Calculated properties

HISS predicts that a (001) slab of CaCO3 (calcium carbonate) (P-1, triclinic) (12.5 Å thick layer) has an IP of 7.91 eV. HSEsol predicts that W substituting for Al in A15 Mo3Al (Pm-3n) (1 in 8) has a density of states within about 0.4 eV of the Fermi energy of 0.399 states/eV per atom. PET-OMat-S (machine-learned potential) gives the Tl_Al defect in Ta3Al2C (tantalum aluminum carbide) (P4132, cubic) (sublattice concentration 1/16) an energy of substitution of 2.15 eV. SCAN+rVV10 predicts that ordered Sn0.75Si0.25O2 (C222, orthorhombic) (remark: doubtful: it includes the strain energy of another functional's geometry) has a formation energy from the elements of -2.02 eV per atom. HSE06+D3(BJ) gives Bi substituting for Te in Ga4TeSe3 (Pmn21) (1 in 4) a calculated largest energy gap near the Fermi level of 0.644 eV and a calculated ε(lowest unoccupied) − ε(highest occupied) of 0.000 eV. MACE-MPA-0 (machine-learned potential) predicts that ordered Rh5Si0.5Ge2.5 (Pm, monoclinic) has a speed of sound (shear waves, polycrystal) of 2.602 km/s and a Debye temperature from elastic wave velocities of 358.6 K. r2SCAN gives CsMgBr3 (cesium magnesium tribromide) (P63/mmc, hexagonal) a formation energy from the elements of -2.01 eV per atom. PET-OMat-S (machine-learned potential) predicts that the Mg-La-Al compound MgLa3Al2 (P-3m1, trigonal) (remark: without LO-TO splitting) has a highest optical phonon frequency at Γ of 222 cm^-1.